Computed values

crystal & symmetry & theory & remark & electron effective mass [mₑ] \\
\hline
LuInC3N6 & R3 & DFT-HSE06 & - & 0.73 \\
Ga4AlBN6 & R3 & AM05 & - & 0.27 \\
Ba2MgS2Cl2 & I4/mmm & DFT-HSE06 & - & 0.79 \\
MgPb2HgTe4 & Pm & DFT-r2SCAN & - & 0.19 \\
KGeP & P3m1 & r²SCAN-L & doubtful & 0.30 \\
Ga7P6As & R3m & MGGAC & - & 0.34 \\
LiSr2NSe & P4/mmm & DFT-HSE06 & - & 0.27 \\
NaIn2GaI4 & P2/m & rev-vdW-DF2 & - & 0.28 \\
MgCd2HgS4 & Pm & DFT-PBEsol & - & 0.14 \\
Cs3Ag2Cl & P4/mmm & DFT-r2SCAN & doubtful & 0.38 \\
CsAcTe2 & P63/mmc & r²SCAN+D4+SOC & - & 0.51 \\
Cs2SrCaI2Br4 & I4/mmm & M06-SX & - & 0.33 \\